Cs2GaAlTe4 (C2); HSEsol; net magnetic moment: 0.0 μB/atom
Ta3Zn (P4/nmm), (001) surface; r2SCAN meta-GGA; work function: 4.6 eV
alpha-Na3PO4 (P-42_1c); r2SCAN meta-GGA; shear modulus: 30 GPa; Young's modulus: 75 GPa
TiTa4N5 (R-3m), (10-11) surface; r2SCAN meta-GGA; surface energy: 2.7 J/m2